{"compound": "TlAlAs2(101)", "space_group": "I-42d, #122", "method": "DFT-r2SCAN", "remark": "may be polar", "surface energy [J/m^2]": 0.7}
{"compound": "Ba6Cu4Sc3InO10Se4(001)", "space_group": "Amm2, #38", "method": "DFT-r2SCAN", "surface energy [J/m^2]": 1.1}
{"compound": "CsTlTi2O5", "space_group": "P21/c", "system": "(001) surface", "method": "DFT-r2SCAN", "surface energy [J/m^2]": 0.1}
{"compound": "Cu3Mg5CoO9(010)", "space_group": "P-1, #2", "method": "DFT-r2SCAN", "remark": "may be polar", "surface energy [J/m^2]": 1.1}
{"compound": "Hf2Pt2SnGe", "space_group": "Pmn21", "system": "(011) surface", "method": "r2SCAN+rVV10", "surface energy [J/m^2]": 1.8}
{"compound": "Sr10GaGe5(103)", "space_group": "I422, #97", "method": "DFT-r2SCAN", "surface energy [J/m^2]": 0.7}
{"compound": "ordered Ga0.25Al0.75Te(01-17)", "space_group": "P3m1, #156", "method": "r2SCAN+rVV10", "remark": "may be polar", "surface energy [J/m^2]": 0.4}
{"compound": "SrLaZnNbO6(012)", "space_group": "P2_1, #4", "method": "DFT-r2SCAN", "surface energy [J/m^2]": 1.2}
{"compound": "Cs2CaCl4(111)", "space_group": "Pbam, #55", "method": "DFT-r2SCAN", "surface energy [J/m^2]": 0.2}
{"compound": "Mn3CoAs3(011)", "space_group": "Pnma, #62", "method": "DFT-r2SCAN", "surface energy [J/m^2]": 0.7}
{"compound": "ordered In0.8Al0.2As(312)", "space_group": "I-4, #82", "method": "DFT-r2SCAN", "surface energy [J/m^2]": 0.6}
{"compound": "ZnBe2Te3(010)", "space_group": "Cc, #9", "method": "DFT-r2SCAN", "surface energy [J/m^2]": 0.4}